DFT results

Crystal & Space group & Case & Functional & Remark & Result \\
\hline
ZrS$_2$ & - & free-standing 2D crystal, uniaxial Δa/a$_0$ = +1.5% at fixed transverse dimensions, with a the shortest lattice vector & PET-OMAD-S+D3(BJ) (machine-learned potential) & - & E$_{strain}$ 1.897 meV/atom; in-plane uniaxial stress (+ tensile, − compressive) 1.065 N/m \\
LiMg$_6$GaO$_8$ & P4/mmm & uniaxial [110] strain of +1% & PBE & - & E$_{strain}$ 0.701 meV/atom; tension-positive uniaxial stress 2.630 GPa \\
In2SeS & - & sheet, +2.4% biaxial strain in its plane & r2SCAN & - & E$_{strain}$ 9.043 meV/atom; mean normal membrane stress (tension positive) 1.729 N/m \\
BaPbHf$_2$O$_6$ & P4/mmm & +1.8% shear deformation between [100] and [001] & PBEsol & - & E$_{strain}$ 1.135 meV/atom; σ$_{shear}$ 1.442 GPa \\
beta-quartz SiO$_2$ & - & (0001) in-plane biaxial strain of +2% & non-SCC DFTB (tight binding) & - & E$_{strain}$ 4.474 meV/atom; mean biaxial stress (tension positive) 2.760 GPa \\
Ge$_{15}$Si & P3m1 & ε$_{biax}$ = +2.4% in the (0001) plane, all other strains zero & PBE & doubtful & E$_{strain}$ 12.44 meV/atom \\
WMo3S8 & Imm2 & +3% biaxial strain in the (010) plane, other dimensions held & PET-OMat-S+D3(BJ) (machine-learned potential) & - & E$_{strain}$ 25.94 meV/atom; mean biaxial stress (tension positive) 7.482 GPa \\
W$_2$Mo & P$\bar{3}$m1 & (0001) in-plane biaxial strain of +1.5% & EAM (force field) & - & E$_{strain}$ 11.42 meV/atom; mean biaxial stress (tension positive) 7.587 GPa \\
CdI2-type SnSe$_2$ & - & uniaxial [11$\bar{2}$0] strain of +0.75% & revPBE+D3(BJ) & - & E$_{strain}$ 0.393 meV/atom; tension-positive uniaxial stress 0.672 GPa \\
Mn$_3$SnC & Pm$\bar{3}$m & (001) in-plane biaxial strain of +2% & PET-OMat-S (machine-learned potential) & - & E$_{strain}$ 6.791 meV/atom; mean biaxial stress (tension positive) 3.878 GPa \\
VWN$_2$ & Imm2 & uniaxial [001] strain of +2.4% & MACE-MPA-0 (machine-learned potential) & - & E$_{strain}$ 6.838 meV/atom; tension-positive uniaxial stress 9.459 GPa \\
CuNi2O3 & C2/m & -1.6% uniaxial strain along [001] & SevenNet-l3i5 (machine-learned potential) & - & E$_{strain}$ 1.395 meV/atom; tension-positive uniaxial stress -2.867 GPa \\